Simulation summary

GGA-PBEsol gives GdZnAlGe2 (P3m1) a shear modulus of 38 GPa and a Young's modulus of 97 GPa.

derived from AFQMC on cohesion (with the RPA's size correction) predicts that Cs2NaSb (Cmcm, No. 63) has a correlation contribution to the cohesive energy of 1.05 eV per atom.

r²SCAN predicts that Mn3Pd7 (C2/m) has a bulk modulus of 157 GPa.

r²SCAN gives the GeSiTi (13-1) surface (C2/c, No. 15) a surface energy of 1.57 J/m2.

r²SCAN gives B36CMg3Si9 (R3m, No. 160) a density of 2.51 g/cm³, an energy above competing phases of -2 meV/atom and a cohesive energy of 5.80 eV/atom.

r²SCAN predicts that half-Heusler NiSbSc has a relative energy of the PbFCl-type form of 182 meV per atom.

r²SCAN predicts that spinel magnesium thioaluminate has a formation energy of -1.38 eV/atom.

r²SCAN predicts that CuN2NiSr2 (Pmmm, No. 47) has a density of 5.32 g/cm³, an energy above competing phases of 27 meV/atom, a cohesive energy of 4.20 eV/atom and a states at Fermi level of 0.26 per eV per atom.